When GeSiO4 in No. 5 ([001] axis strained uniaxially by -1%) is calculated with PBE+D3(BJ), the electron effective mass m* is 0.65 m_0.
In experiments on ZnS (phase not stated), the electron mass is 0.28 m_e (at Γ). When 10H-ZnS in P63mc is calculated with LDA, the electron effective mass m* is 0.17 m_0.